r²SCAN+rVV10 gives a single Ir adatom at a close-packed step on the Mo(110) surface (remark: this method missed its lab check on metal adatoms; the slab's magnetism may be an artefact) an energy change on adsorbing a free atom at the step's foot (negative if bound) of -7.765 eV.
RPBE gives a lone W adatom at a square-microfaceted A step on Ru(0001) (remark: the same calculation in r2SCAN+rVV10 missed its lab check on metal adatoms; the adatom is metastable, as it's lower once it enters or rearranges the surface) an energy change on adsorbing a free atom at the step's foot (negative if bound) of -7.190 eV.
r²SCAN+rVV10 gives a single Al adatom at an A step (with a square microfacet) of Cu(111) (remark: this method missed its lab check on metal adatoms) an energy change on adsorbing a free atom at the step's foot (negative if bound) of -4.246 eV.
RPBE predicts that a lone Cu adatom at a square-microfaceted A step on Pt(111) (remark: the same calculation in r2SCAN+rVV10 missed its lab check on metal adatoms) has an energy change on adsorbing a free atom at the step's foot (negative if bound) of -3.328 eV.
r²SCAN+rVV10 predicts that a single Mo adatom at a close-packed step on the Rh(100) surface (remark: this method missed its lab check on metal adatoms; the program warned about an electronic state; the slab's magnetism may be an artefact) has an energy change on adsorbing a free atom at the step's foot (negative if bound) of -5.930 eV.
PBEsol gives a single Co adatom at a B step (with a triangular microfacet) of Al(111) (remark: the same calculation in r2SCAN+rVV10 missed its lab check on metal adatoms; the adatom is metastable, as it's lower once it enters or rearranges the surface) an energy change on adsorbing a free atom at the step's foot (negative if bound) of -5.687 eV.
r²SCAN+rVV10 predicts that an individual Cu adatom at the Co(0001) B-step with triangular microfacets (remark: this method missed its lab check on metal adatoms) has an energy change on adsorbing a free atom at the step's foot (negative if bound) of -3.885 eV.
PBEsol gives an individual Ru adatom at the Ir(111) B-step with triangular microfacets (remark: the same calculation in r2SCAN+rVV10 missed its lab check on metal adatoms; functionals disagree on its spin) an energy change on adsorbing a free atom at the step's foot (negative if bound) of -6.813 eV.
r²SCAN+rVV10 gives a lone Ag adatom at an A-type step edge on the Ag(111) surface (remark: this method missed its lab check on metal adatoms) an energy change on adsorbing a free atom at the step's foot (negative if bound) of -2.943 eV.
r²SCAN+rVV10 predicts that a single W adatom at a step along the close-packed direction of W(110) (remark: this method missed its lab check on metal adatoms; the slab's magnetism may be an artefact) has an energy change on adsorbing a free atom at the step's foot (negative if bound) of -7.551 eV.